Computed values

According to PBE, spinel CdCr₂O₄ (Fd3̄m, #227) has a calculated density of 5.71 g/cm³, an energy above the lowest-energy combination of other phases of -28 meV per atom and an atomization energy per atom of 4.80 eV atom⁻¹. In experiments on it, the density is 5.79 g/cm³ (cubic, 290 K).

At the PBE level, Tl₂NiVF₆ (I4/mmm, #139) shows a calculated density of 6.92 g/cm³, an energy above the lowest-energy combination of other phases of 223 meV per atom, an atomization energy per atom of 4.10 eV atom⁻¹ and a DOS(EF) of 0.99 per eV per atom.

At the r2SCAN level, Sc₆Be₃Si₈ (P6̄2m, #189) shows a calculated density of 3.18 g/cm³, an energy above the lowest-energy combination of other phases of -16 meV per atom, an atomization energy per atom of 4.93 eV atom⁻¹ and a DOS(EF) of 0.30 per eV per atom.

At the r2SCAN level, Y₂Pt₃Cu₁₄ (R3m, #160) shows a calculated density of 10.31 g/cm³, an energy above the lowest-energy combination of other phases of 18 meV per atom, an atomization energy per atom of 4.51 eV atom⁻¹ and a DOS(EF) of 0.30 per eV per atom.

According to r2SCAN, Li₂ScIn (P6₃/mmc, #194) has a calculated density of 3.99 g/cm³, an energy above the lowest-energy combination of other phases of 71 meV per atom, an atomization energy per atom of 2.66 eV atom⁻¹ and a DOS(EF) of 0.19 per eV per atom.

At the vdW-DF-cx level, BaPbI₄ (R3̄m, #166) shows a calculated density of 5.54 g/cm³ and an energy above the lowest-energy combination of other phases of 78 meV per atom.

According to r2SCAN, LiSc₃C₄ (Immm, #71) has a calculated density of 3.38 g/cm³, an energy above the lowest-energy combination of other phases of 13 meV per atom, an atomization energy per atom of 5.99 eV atom⁻¹ and a DOS(EF) of 0.44 per eV per atom.

According to r2SCAN, LiYCu₂P₂ (P3̄m1, #164) has a calculated density of 5.27 g/cm³, an energy above the lowest-energy combination of other phases of -29 meV per atom, an atomization energy per atom of 4.28 eV atom⁻¹ and a DOS(EF) of 0.05 per eV per atom.